Calculations on CrGeS3 [No. 148] with PBE yield an energy of formation of -0.5 eV/atom.